Pt$_{2}$Ni$_{8}$Ga [C2/m, No. 12], (0 0 1) facet, slab thickness = 10.9 Å | HSEsol | magnetization M 0.65 μB/atom
YFe$_{4}$Sn$_{6}$ [I$\bar{4}$2m, No. 121], (0 0 1) facet, slab thickness = 4.7 Å | DFT-r2SCAN | magnetization M 1.17 μB/atom
Li$_{4}$IrO$_{4}$ [I4/m, No. 87], (1 1 0) facet, slab thickness = 10.1 Å | DFT-HSE06 (remark: not the ground state; doubtful: two programs disagree under PBEsol) | magnetization M 0.33 μB/atom
MoFe$_{2}$Pt$_{3}$ [P4/mmm, No. 123] | MS-B86bl | magnetization M 1.14 μB/atom
CrSeI [P2$_{1}$/m, No. 11], two-dimensional structure, layer count 2 | DFT (LDA) | magnetization M 1.00 μB/atom
CoPt5 [P-62m], (10-10) surface, 16.4 Å film | WC | magnetization M 0.59 μB/atom
Gd3CuO6 [P-1], (110) surface, 5.9 Å film | LDA+U+SOC | magnetization M 2.08 μB/atom
FeRhCoGa [F-43m], (110) surface, 6.2 Å film | optPBE-vdW | magnetization M 1.15 μB/atom
Rh$_{4}$CoNi$_{5}$ [C2/m, No. 12], (1 0 0) facet, slab thickness = 12.8 Å | r²SCAN+rVV10 | magnetization M 1.07 μB/atom
V2Sn3S10 [C2/m] | DFT (LDA) | magnetization M 0.12 μB/atom
MnNiSn [F$\bar{4}$3m, No. 216], (1 1 0) facet, slab thickness = 10.2 Å | DFT-r2SCAN | magnetization M 1.35 μB/atom
Ta$_{2}$CrMo$_{2}$Fe [C2/m, No. 12] | DFT-r2SCAN | magnetization M 0.61 μB/atom
MoW₃ReS₉Te [Cm] | rVV10 | magnetization M 0.04 μB/atom
MnFe4 [I4/mmm] | r²SCAN-L | magnetization M 1.97 μB/atom
PuCl3 [P63/m] | LDA+U+SOC | magnetization M 1.12 μB/atom
RuCu$_{4}$Au$_{4}$ [I4/mmm, No. 139] | DFT-r2SCAN | magnetization M 0.17 μB/atom